Simulation summary

At the PBEsol level, TiCrSe2 (space group P-31m, trigonal) (remark: doubtful: the cell and its end members may not have kept one structure) shows a mixing energy relative to TiSe and CrSe in the P63/mmc structure of 32.97 meV per atom.